Calculated properties

Calculations on Mo9Se11 (P63/m) (at 600 K) with r2SCAN yield a cubic forces at classical thermal displacements percent of harmonic of 24, a four phonon percent of heat carrying phonons scattering of 5 and a tunnelling percent of conductivity of 16.

With r2SCAN, we obtain for the barium calcium copper oxide BaCaCuO3 (C2/m) (at 300 K) a cubic forces at classical thermal displacements percent of harmonic of 18, a four phonon percent of heat carrying phonons scattering of 5 and a tunnelling percent of conductivity of 8.

Calculations on the yttrium copper zinc phosphide YCuZnP2 (P3m1) (at 600 K) with r2SCAN yield a cubic forces at classical thermal displacements percent of harmonic of 28, a four phonon percent of heat carrying phonons scattering of 33 and a tunnelling percent of conductivity of 7.

Calculations on the barium platinum oxide Ba3Pt2O9 (R-3c) (at 300 K) with r2SCAN yield a cubic forces at classical thermal displacements percent of harmonic of 17, a four phonon percent of heat carrying phonons scattering of 10 and a tunnelling percent of conductivity of 8.